formula; symmetry; theory; remark; calculated band gap [eV]
EuAlF₅; Immm, No. 71; HSE06; -; 3.2
TiCo₃H; Pm3̄m, No. 221; HSE06; -; 0.0
MnPd₃Pt₄; C2/m, No. 12; r2SCAN; -; 0.0
MgZnGeO₄; Imma, No. 74; HSE06; -; 4.0
ScTa₄S₈; P6₃/mmc, No. 194; HSE06; -; 0.0
NbOF₃; Immm, No. 71; HSE06; -; 3.8
Sr₂DyCu₂GaO₇; Ima2, No. 46; HSE06; 4f levels left out; 2.8
KAgPo; P4/nmm, No. 129; HSE06; -; 0.8
Sc₄CoPt₂; R3̄m, No. 166; r2SCAN; -; 0.0
CsPb₃Cl₇; C2/m, No. 12; HSE06; -; 4.0
C₂₂H₃₀CuN₄O₁₄S₂; P1̄, No. 2; HSE06; -; 4.1
Na₃PrCl₆; R3, No. 146; HSE06; 4f levels left out; 6.4